hafnium tin oxide (HfSnO3) (R3m, no. 160)
functional: r2SCAN meta-GGA
formation energy from the elements: -2.72 eV per atom

thallium phosphide (TlP) (P3_121, no. 152)
functional: r2SCAN meta-GGA
formation energy from the elements: 0.13 eV per atom

CaIn7Sn (P3m1)
functional: r2SCAN meta-GGA
formation energy from the elements: -0.15 eV per atom

half-Heusler ZrRhSb
functional: r2SCAN meta-GGA
formation energy from the elements: -1.14 eV per atom

lead tin chloride (Pb2SnCl6) (P-62m, no. 189)
functional: r²SCAN+rVV10
formation energy from the elements: -1.35 eV per atom

titanium molybdenum boride (Ti2MoB2) (P4/mbm, no. 127)
functional: r2SCAN meta-GGA
formation energy from the elements: -0.72 eV per atom

calcium niobium aluminum carbide (CaNb2AlC2) (P6_3/mmc, no. 194)
functional: r2SCAN meta-GGA
formation energy from the elements: -0.29 eV per atom

Gd2SnS2I4 (P-3m1)
functional: r²SCAN+rVV10
formation energy from the elements: -1.54 eV per atom